DFT results

F on O's site next to interstitial H in cubic Y2O3 (Ia-3) (charge -1, spin 1/2, about C1 symmetry, nucleus: Y with 6 O at 2.25 to 2.38 Å, 3.75 Å from the atom with the most spin) was studied in HSE06 hybrid DFT (remark: hardly checked against measurements for such a metal; the orbital term is left out, and may be large; the isotropic part lacks core polarization), where its isotropic part of the ⁸⁹Y hyperfine tensor equals -20.7 MHz and its ⁸⁹Y dipolar hyperfine coupling constant T (A∥ = A_iso + 2T) equals -2.68 MHz.

Within r2SCAN meta-GGA, a free-standing 4.96 nm thick (010) film of titanium disilicide (TiSi2) (Cmcm) (36 atomic layers thick, terminated on each side by Si 1.99 Å above the next Ti plane before relaxation, current in the [001] direction at 300 K) (remark: not checked against measurements) is found to have a width-normalized ballistic conductance of 25.9 G₀/nm, a ballistic conductance normalised to cross-sectional area of 0.405 ×10¹⁵ S/m², a specific ballistic conductance (G/A) divided by its bulk value of 1.08 and a conductivity ratio σ/σ_bulk assuming equal, constant relaxation times of 0.994.

A nearest-neighbor Si_Ga–v_P pair in zinc-blende gallium phosphide (charge -1, spin 1/2, about C1 symmetry, nucleus: Ga with 3 P at 2.39 to 2.41 Å, with the most spin) was studied in HSE06 hybrid DFT (remark: a lower, rearranged state exists; the isotropic part lacks core polarization), where its smallest-magnitude principal value of the ⁶⁹Ga hyperfine tensor equals 2270 MHz, its ⁶⁹Ga principal hyperfine coupling constant (second largest in magnitude) equals 2272 MHz and its ⁶⁹Ga A-tensor eigenvalue of largest magnitude equals 2487 MHz.

An O atom (bonded to 1 In and 3 Zn; to 1 In and 2 Zn without the defect; 2.71 Å from the defect) at interstitial H (charge -1; as a hydroxyl; nearest metals Zn at 2.3 Å, Zn at 2.4 Å, Zn at 2.5 Å, In at 2.5 Å and Zn at 2.8 Å) in a-InGaZnO (In:Ga:Zn = 5:1:6) was studied in r2SCAN meta-GGA (remark: not checked against measurements; a learned potential made the glass; it may ionize in a larger cell; metals trap two of the electrons, and in HSE06 such forms are almost never as stable as charge +1; without the cell's charged background, about 0.2 eV higher per unit of positive charge; with the core hole its sign may differ), where its O 1s binding energy shift in the initial-state approximation, relative to the O mean in the pristine film equals -0.37 eV and its initial-state O 1s core-level binding energy shift relative to the same atom in the defect-free structure equals -0.16 eV.

Within RPBE//r²SCAN+rVV10, the etch step *Hf + *OH + HF(g) + HF(g) → *Hf-F + HF(g) + H2O(g) (HF turning OH into H2O, with a second HF as the proton's relay) on amorphous HfO2 with 6.7 OH per nm² (1.19 nm² cell) (remark: not checked against measurements; a better way to the gas may need less; one patch of a glass that a learned potential made) is found to have a ΔE_des for both gaseous products of 0.83 eV.

Within HSE06 hybrid DFT, Si on the C site adjacent to a vanadium-for-Si substitution in 4H-silicon carbide (4H polytype, charge 0, spin 1/2, on the quasi-cubic site of C and the quasi-cubic site of Si, about C1 symmetry, nucleus: Si with 4 C at 1.86 to 1.94 Å, 2.67 Å from the atom with the most spin) is found to have an integrated spin magnetization in the atom's Voronoi volume of 0.011 electrons, a l = 0 projected spin population in the atom's PAW sphere of 0.002 electrons, a p-orbital spin population in the atom's PAW sphere of -0.001 electrons and a d-projected spin magnetization within the atom's PAW sphere of 0.005 electrons.

Within r2SCAN meta-GGA, Cl at the Σ5 (210)[001] symmetric tilt grain boundary in fcc Au (one solute atom per 0.76 nm²) (remark: only its sign was checked against measurements) is found to have a Rice-Wang strengthening energy per solute atom (positive = strengthening, negative = embrittling), solute left at its as-cleaved site of -1.28 eV and a change in the Griffith work of interfacial separation due to the solute (solute left at the site where cleavage finds it) of -0.27 J/m^2.

Within r²SCAN+rVV10, monolayer Ga2SSe2 in the α-In2Se3 structure with atomic sequence Se–Ga–S–Ga–Se from bottom to top (uniform P reversal with clamped lattice, initial state with the 4-coordinated metal below and the 6-coordinated metal above, s the all-atom path length) (remark: not checked against measurements) is found to have a vertical position of the middle anion relative to the mean of the two metal heights (positive up) at s = 2.27 Å of 0.00 Å.

Within r2SCAN meta-GGA, monoclinic (P21/c) Hf0.5Zr0.5O2 with Mg on 6.25% of the cation sites and compensating vacancies on 3.12% of the O sites (clamped to the polar phase's (111) plane at +2% biaxial strain, in its own lowest orientation, one quasi-random Hf15Zr15Mg2O62 cell) (remark: not checked against measurements) is found to have an energy difference from the polar Pca2_1 film, E − E_film(Pca2_1) of -2.1 meV per formula unit.

Within r2SCAN meta-GGA, an O atom (bonded to 1 In and 2 Ga; 2.77 Å from the defect) at an O vacancy holding two H (charge 0; as two H on metals; the missing O was bonded to 1 Ga and 2 Zn; nearest metals Ga at 1.9 Å, Zn at 1.9 Å, Zn at 2.1 Å, Zn at 3.1 Å and Ga at 3.3 Å) in amorphous In-Ga-Zn oxide (In:Ga:Zn = 1:1:2) (remark: not checked against measurements; a learned potential made the glass; with the core hole its sign may differ) is found to have an O 1s binding energy shift in the initial-state approximation, relative to the O mean in the pristine film of 0.48 eV and an initial-state O 1s core-level binding energy shift relative to the same atom in the defect-free structure of -0.03 eV.

Within r2SCAN meta-GGA, tin-doped wurtzite Zn0.67Mg0.33O (4.17% of the cation sites) with 4.17% compensating cation vacancies (σ = 0, Zn28Mg16Sn2O48 SQS (one configuration), homogeneous P reversal, wurtzite → h-BN-like → inverted wurtzite) (remark: not checked against measurements) is found to have a polarization switching barrier of 21.8 meV per formula unit, an energy of the polarization-reversed state with respect to the starting state, for a fixed dopant arrangement of -4.3 meV per formula unit and a spontaneous polarization P_s (half the switched charge along c) of 69.6 μC/cm2.

A nearest-neighbor C_As–Si_Al pair in zinc-blende aluminum arsenide (charge 0, atom: Al with 1 C at 2.08 Å and 3 As at 2.51 to 2.54 Å, 2.1 Å from the defect) was studied in r²SCAN ΔSCF (remark: such values missed their lab check, which had only other elements; one k-point can split like atoms by about 0.3 eV), where its Al 2p core-level binding energy shift from the defect-free crystal equals 0.19 eV, its initial-state term of ΔE_B(Al 2p) (defective minus perfect crystal) equals 0.12 eV and its final-state contribution to the Al 2p core-level shift relative to the perfect crystal equals 0.07 eV.